Simulation summary

| Compound | Symmetry | Functional | Result |
|---|---|---|---|
| Sr6In2Ga | Fmmm, No. 69 | r2SCAN | indium 5s occupation number per atom 1.7; occupied In 5s band centre relative to EF -5.14 eV; indium 5p occupation number per atom 3.0; occupied In 5p band centre relative to EF -1.20 eV; gallium 4s occupation number per atom 1.7; occupied Ga 4s band centre relative to EF -5.69 eV |
| MgIn5 | Cmmm, No. 65 | r2SCAN | indium 5s occupation number per atom 1.3; occupied In 5s band centre relative to EF -4.73 eV; indium 5p occupation number per atom 1.9; occupied In 5p band centre relative to EF -3.52 eV |
| Ba2Cu2VF12 | P-1, No. 2 | r2SCAN+U | barium 5p occupation number per atom 6.0; Ba 5p-band center vs. VBM (occupied states) -10.17 eV; copper 3d occupation number per atom 9.1; Cu 3d-band center vs. VBM (occupied states) -3.06 eV; vanadium 3d occupation number per atom 2.7; V 3d-band center vs. VBM (occupied states) -4.08 eV |
| CaIr2Zn3 | P6/mmm, No. 191 | r2SCAN | iridium 5d occupation number per atom 8.6; occupied Ir 5d band centre relative to EF -2.29 eV; zinc 3d occupation number per atom 10; occupied Zn 3d band centre relative to EF -7.20 eV |
| ordered BaIrGe0.5Si0.5 | P4mm, No. 99 | r2SCAN+rVV10 | germanium 4p occupation number per atom 3.2; occupied Ge 4p band centre relative to EF -3.42 eV; silicon 3p occupation number per atom 3.1; occupied Si 3p band centre relative to EF -3.51 eV |
| WAlB4 | Immm, No. 71 | r2SCAN | tungsten 5d occupation number per atom 5.0; occupied W 5d band centre relative to EF -4.26 eV; aluminum 3p occupation number per atom 1.4; occupied Al 3p band centre relative to EF -9.05 eV; boron 2p occupation number per atom 2.7; occupied B 2p band centre relative to EF -6.53 eV |
| SrAg2Ga3 | Cmcm, No. 63 | r2SCAN | silver 4d occupation number per atom 9.7; occupied Ag 4d band centre relative to EF -5.55 eV; gallium 4s occupation number per atom 1.3; occupied Ga 4s band centre relative to EF -6.68 eV; gallium 4p occupation number per atom 2.5; occupied Ga 4p band centre relative to EF -3.10 eV |
| Gd2InSbO7 | Imma, No. 74 | r2SCAN | gadolinium 5d occupation number per atom 1.1; Gd 5d-band center vs. VBM (occupied states) -2.82 eV; gadolinium 4f occupation number per atom 7.1; Gd 4f-band center vs. VBM (occupied states) -2.84 eV; indium 5s occupation number per atom 0.5; In 5s-band center vs. VBM (occupied states) -4.81 eV |
| TlSnVI6 | P312, No. 149 | r2SCAN+U+rVV10 | vanadium 3d occupation number per atom 3.7; V 3d-band center vs. VBM (occupied states) -1.18 eV; iodine 5p occupation number per atom 5.3; I 5p-band center vs. VBM (occupied states) -2.22 eV |
| U2Ir3Si5 | Ibam, No. 72 | r2SCAN | silicon 3p occupation number per atom 2.6; occupied Si 3p band centre relative to EF -4.27 eV |
| Ra4AsBr4 | C2/m, No. 12 | r2SCAN+rVV10 | arsenic 4s occupation number per atom 1.8; occupied As 4s band centre relative to EF -10.25 eV; arsenic 4p occupation number per atom 5.0; occupied As 4p band centre relative to EF -2.40 eV; bromine 4p occupation number per atom 5.8; occupied Br 4p band centre relative to EF -5.83 eV |
| LaZrF7 | P2_1, No. 4 | r2SCAN | fluorine 2p occupation number per atom 5.5; F 2p-band center vs. VBM (occupied states) -1.37 eV |